{"formula": "RuSi2", "sg": "Fm-3m", "xc": "GGA-PBEsol", "mean atomic volume [Å³/atom]": 15}